DFT results

WC gives FeRhPdGa in No. 216 a density of states N(E) averaged over approximately EF ± 0.2 eV of 0.936 states/eV per atom, a ⟨vF⟩ of 2.349 10⁵ m/s, a degree of spin polarisation around EF of -61.20 % and a maximum local spin moment of 3.157 μB.
optB86b-vdW gives Mo2Co in No. 140 (-2.25% uniaxial strain along [110]) a density of states N(E) averaged over approximately EF ± 0.2 eV of 1.120 states/eV per atom.